According to HSE06, oxygen vacancy with incorporated nitrogen near the interface between amorphous HfO2 and the amorphous In2O3 beneath it (5.4 Å from interface 1 on the amorphous HfO2 side) (remark: one site in one model; the defect moves or rebonds away from this site; this method missed its lab check) has an isotropic part of the 14N hyperfine tensor at the atom with the largest spin, charge state +4 of 45.9 MHz.

At the HSE06 level, V_O with added N near the a-SiO2/a-InGaZnO4 interface (model 2) (6.6 Å from interface 1 on the amorphous InGaZnO4 side) (remark: one site in one model; this method missed its lab check) shows an isotropic part of the 14N hyperfine tensor at the atom with the largest spin, charge state 0 of 30.7 MHz.

At the HSE06 level, an O vacancy with extra NH, near the a-Al2O3/a-InGaZnO4 interface (0.2 Å from interface 1 on the amorphous InGaZnO4 side) (remark: one site in one model; the passivant doesn't stay bonded at the defect; this method missed its lab check) shows an isotropic part of the 14N hyperfine tensor at the atom with the largest spin, charge state +3 of 34.7 MHz.

According to HSE06, an N vacancy near the interface of Si3N4 on the polar faces of Al0.25Ga0.75N (1.8 Å into the amorphous Si3N4 from interface 2, the N face, (000-1), of Al0.25Ga0.75N against Si3N4, at a site bonded to 3 Si) (remark: one site in one model; the carrier is trapped on other atoms nearby; this method missed its lab check) has an isotropic part of the 14N hyperfine tensor at the atom with the largest spin, charge state 0 of 25.9 MHz.

At the HSE06 level, an O vacancy with 2 of its neighboring O swapped for 2 N, near the a-HfO2/a-InGa3Zn2O8 interface (0.2 Å from interface 1 on the amorphous HfO2 side) (remark: one site in one model; the defect moves or rebonds away from this site; this method missed its lab check) shows an isotropic part of the 14N hyperfine tensor at the atom with the largest spin, charge state +3 of 39.4 MHz.

At the HSE06 level, oxygen vacancy with incorporated nitrogen near the interface between amorphous Al2O3 and the amorphous InGa3Zn2O8 beneath it (0.3 Å from interface 1 on the amorphous InGa3Zn2O8 side) (remark: one site in one model; this method missed its lab check) shows an isotropic part of the 14N hyperfine tensor at the atom with the largest spin, charge state +4 of 18.6 MHz.

At the HSE06 level, a Ga vacancy near the interface of Al2O3 on GaN(0001) (in GaN, 6.1 Å from interface 1 (GaN (0001), Ga face, against Al2O3), 4 N neighbours) (remark: one site in one model; this method missed its lab check) shows an isotropic part of the 14N hyperfine tensor at the atom with the largest spin, charge state -1 of 18.9 MHz.

At the HSE06 level, interstitial-type O defect near the boundary of a SiO2 layer on Si3N4 (amorphous Si3N4 layer, 3.2 Å away from interface 1, bonded to 2 silicon atom(s) when the charge is 0 and 2 when it is -2) (remark: one site in one model; this method missed its lab check) shows an isotropic part of the 14N hyperfine tensor at the atom with the largest spin, charge state -1 of 30.1 MHz.

According to HSE06, oxygen vacancy with incorporated nitrogen near the interface between amorphous HfO2 and the amorphous In3GaZn2O8 beneath it (0.5 Å from interface 2 on the amorphous In3GaZn2O8 side) (remark: one site in one model; this method missed its lab check) has an isotropic part of the 14N hyperfine tensor at the atom with the largest spin, charge state +2 of 25.8 MHz.